formula, case, theory, remark, result
a-InGaZnO₄, "O atom (bonded to 2 In, 1 Ga and 1 Zn; 3.21 Å from the defect) at interstitial H (charge -1; as a hydroxyl; nearest metals Ga at 2.4 Å, Ga at 2.5 Å, Ga at 2.7 Å, In at 2.8 Å and Ga at 2.9 Å)", HSE06 on r²SCAN geometries, "such values missed their lab check; a learned potential made the glass; it may ionize in a larger cell; metals trap two of the electrons, and in HSE06 such forms are almost never as stable as charge +1; the sign means little, as η is near 1", oxygen-17 quadrupolar coupling C_Q 2.19 MHz
amorphous 2:2:1 indium-gallium-zinc oxide, "O atom (bonded to 1 In and 2 Ga; to 2 In and 2 Ga without the defect; 1.64 Å from the defect) at interstitial H (charge -1; as a hydroxyl; nearest metals Zn at 2.4 Å, Ga at 2.5 Å, In at 2.5 Å, In at 3.0 Å and Ga at 3.2 Å)", r2SCAN, "such values missed their lab check; a learned potential made the glass; it may ionize in a larger cell; metals trap two of the electrons, and in HSE06 such forms are almost never as stable as charge +1; the sign means little, as η is near 1", oxygen-17 quadrupolar coupling C_Q 3.88 MHz; EFG asymmetry parameter η 0.97
amorphous 1:3:2 indium-gallium-zinc oxide, "O atom (bonded to 1 In, 1 Ga and 1 Zn; 3.71 Å from the defect) at interstitial H (charge +1; as a hydroxyl; nearest metals Ga at 2.5 Å, In at 2.6 Å, Zn at 2.7 Å, Ga at 2.9 Å and Ga at 3.3 Å)", HSE06 on r²SCAN geometries, such values missed their lab check; a learned potential made the glass, oxygen-17 quadrupolar coupling C_Q 4.71 MHz
amorphous 1:1:4 indium-gallium-zinc oxide, "O atom (bonded to 1 In and 3 Zn at 1.96 to 2.28 Å), defect-free, melt-quenched sample 2", r2SCAN, such values missed their lab check; a learned potential made the glass, oxygen-17 quadrupolar coupling C_Q 4.12 MHz; EFG asymmetry parameter η 0.25
amorphous oxide of Ga and Zn in the atomic ratio 5:1, "O atom (bonded to 3 Ga; 3.88 Å from the defect) at interstitial H (charge -1; as H on metal; nearest metals Ga at 1.7 Å, Ga at 2.0 Å, Ga at 2.5 Å, Zn at 2.9 Å and Ga at 3.1 Å)", r2SCAN, such values missed their lab check; a learned potential made the glass; usually not the lowest form at this charge, oxygen-17 quadrupolar coupling C_Q 5.60 MHz; EFG asymmetry parameter η 0.13
amorphous 10:1:1 indium-gallium-zinc oxide, "O atom (bonded to 3 In and 1 Zn; 2.56 Å from the defect) at an O vacancy holding one H (charge -1; as H on metal; the missing O was bonded to 3 In; nearest metals In at 2.1 Å, In at 2.1 Å, In at 3.1 Å, In at 3.6 Å and Ga at 3.7 Å)", LAK on r²SCAN geometries, "such values missed their lab check; a learned potential made the glass; it may ionize in a larger cell; metals trap two of the electrons, and in HSE06 such forms are almost never as stable as charge +1; includes a lasting rearrangement of the glass", oxygen-17 quadrupolar coupling C_Q -0.67 MHz
amorphous 2:1:2 indium-gallium-zinc oxide, "O atom (bonded to 3 In; 2.97 Å from the defect) at an O vacancy holding one H (charge +1; as H on metal; the missing O was bonded to 3 In and 1 Ga; nearest metals Ga at 1.8 Å, In at 2.4 Å, In at 2.5 Å, In at 2.5 Å and Ga at 3.6 Å)", r2SCAN, such values missed their lab check; a learned potential made the glass, oxygen-17 quadrupolar coupling C_Q 5.42 MHz; EFG asymmetry parameter η 0.86
amorphous 2:1:1 indium-gallium-zinc oxide, "O atom (bonded to 3 In and 1 Zn; 3.55 Å from the defect) at interstitial H (charge -1; as H on metal; nearest metals In at 1.8 Å, Ga at 2.6 Å, Zn at 2.7 Å, Zn at 2.7 Å and In at 2.7 Å)", HSE06 on r²SCAN geometries, such values missed their lab check; a learned potential made the glass; usually not the lowest form at this charge; includes a lasting rearrangement of the glass, oxygen-17 quadrupolar coupling C_Q 1.90 MHz